r²SCAN predicts that monoclinic Ga2Fe3Te2 (C2/m) has a ΔHf of 0.01 eV atom⁻¹.
r²SCAN predicts that triclinic Nb2Ta7NaC9 (P1) has a ΔHf of -0.54 eV atom⁻¹.
r²SCAN gives Sr3GdB3N6 (R-3m) a ΔHf of -1.27 eV atom⁻¹.
r²SCAN predicts that rhombohedral SnSrS2 (R-3m) has a ΔHf of -1.39 eV atom⁻¹.
r²SCAN gives orthorhombic MgCa4Te2Se3 (Imm2) a ΔHf of -1.95 eV atom⁻¹.
r²SCAN predicts that ThMn2Pt3Sb3 (Imm2) has a ΔHf of -0.74 eV atom⁻¹.
r2SCAN+rVV10 predicts that LiHoGe2Te4 (Cmmm) has a ΔHf of -0.75 eV atom⁻¹.
r2SCANh gives W8Sb16O47S (P1) a ΔHf of -1.76 eV atom⁻¹.
r2SCAN+D4 predicts that monoclinic ThGeSe3 (P21/m) has a ΔHf of -1.20 eV atom⁻¹.
r2SCAN+rVV10 predicts that monoclinic Sc4GeAs2Te4 (P2/m) has a ΔHf of -1.20 eV atom⁻¹.
r2SCAN+U gives CuTa12Mo11O48 (Fmm2) a ΔHf of -2.65 eV atom⁻¹.
r²SCAN predicts that Cu6IrO8 (C2/m) has a ΔHf of -0.66 eV atom⁻¹.
r²SCAN predicts that NiCoRh4O8 (F-43m) has a ΔHf of -0.97 eV atom⁻¹.
Measurements on MoO3 (Pnma) find a formation enthalpy of -180.3 kcal/mol (orthorhombic MoO3 type, 298 K). r2SCAN+rVV10 gives alpha-molybdenum trioxide (Pnma) a ΔHf of -2.07 eV atom⁻¹.
HSE predicts that cubic In3LuO6 (Ia-3) has a ΔHf of -2.11 eV atom⁻¹.
r2SCAN+rVV10 gives orthorhombic Be2MgSe3 (Imm2) a ΔHf of -1.06 eV atom⁻¹.